1. Cu2ZnSnS4 (space group Pmn21), Mg on Cu's site: HSE (remark: further charges may be stable) ε(+1/0) − Ev 1.20 eV, Ec − ε(+1/0) 0.02 eV
2. BaPdSi(111) surface (space group P2_13), terminated by Ba over Pd: r²SCAN work function 2.95 eV
3. In3AsSe2S(110) surface (space group Pmn2_1), terminated by S over InSe: r²SCAN+rVV10 γ_surf 0.54 J/m²
4. Cu3Cr4(PO4)6(001) surface (space group P-1), terminated by half a plane of O over Cr, from the bulk band edges: r²SCAN+U ionization potential 6.50 eV